According to r2SCAN+rVV10, Pd single adatom on anatase TiO$_2$ (101), no adsorbates has a minimum adatom–O distance at the TS of the lowest-barrier hop of 2.35 angstrom, an elevation above the unadsorbed surface's outermost atom at the activated state of the easiest hop of 0.93 angstrom, a Bader charge at the transition state for the most favourable hop of 0.24 e and a magnitude of the adatom's Hirshfeld magnetic moment (spin only) at the easiest hop's transition state of 0.00 Bohr magnetons. According to r2SCAN+rVV10, a single Cr adatom on clean MgO(100) has a shortest interatomic distance to O at the equilibrium adsorption site (lowest in energy) of 2.24 angstrom, a height above the topmost atom of the clean surface at the most stable adsorption site of 2.31 angstrom, a Bader charge at the most stable site of 0.01 e and an unsigned Hirshfeld spin moment of the adatom in its ground-state adsorption site of 5.50 Bohr magnetons. At the r2SCAN+rVV10 level, a single Cr adatom on TiN(111), with a full layer of O in the places of the next N (remark: an idealized termination) shows a minimum adatom–O distance at the TS of the lowest-barrier hop of 2.01 angstrom, an elevation above the unadsorbed surface's outermost atom at the activated state of the easiest hop of 1.48 angstrom, a Bader charge at the transition state for the most favourable hop of 1.11 e and a magnitude of the adatom's Hirshfeld magnetic moment (spin only) at the easiest hop's transition state of 4.32 Bohr magnetons.